Task: estimate the PBE0-D3(BJ) result for the gas-phase reaction LiCp → Li + Cp.
Answer: interatomic distance from lithium to the carbon atom of the leaving ligand in the reactant 2.085 Å, total Mayer-Wiberg bond order to the leaving ligand 0.26, net Bader charge on the leaving group in the reactant -0.87 e and vertical bond dissociation energy, electronic energy only 375 kJ/mol

Task: estimate the PBE0-D3(BJ) result for the gas-phase reaction Li(dmp) → Li + dmp (dmp: 3-dimethylaminopropyl).
Answer: interatomic distance from lithium to the carbon atom of the leaving ligand in the reactant 1.990 Å, interatomic distance from lithium to the nitrogen atom of the leaving ligand in the reactant 2.013 Å, total Mayer-Wiberg bond order to the leaving ligand 0.45, net Bader charge on the leaving group in the reactant -0.88 e and vertical bond dissociation energy, electronic energy only 278 kJ/mol